With r2SCAN+rVV10, we obtain for a 5-atom Ru cluster on bare tetragonal W2N(001), of the β-Mo2N type (lowest form found, unreacted with the surface) (remark: this method missed its lab check; a larger cell may hold a lower, longer shape; rests on an intact structure that is metastable against reacting with the surface; the slab's magnetism may be an artefact; the surface is metastable, as it has a lower form) an energy released per atom when isolated adatoms aggregate into the cluster (positive if exothermic) of 0.31 eV, a detachment energy of one atom to an isolated adatom of 0.81 eV, an excess energy per atom relative to the bulk metal of 0.74 eV, an average binding energy per atom of the supported cluster, free-atom reference (positive = bound) of 5.93 eV and a dissociation energy into adsorbed 3-atom and 2-atom clusters of 1.49 eV.

Calculations on interstitial Si in NiSi2 (Fm-3m) (having pushed one Ni off its site) with RPBE + defect scattering theory (remark: not checked against measurements; the real crystal may never be dilute in its defects; less reliable, as a host atom has left its site; another form may be the real one) yield a dilute-limit defect resistivity per at.% of 22.6 μΩ cm per at.%.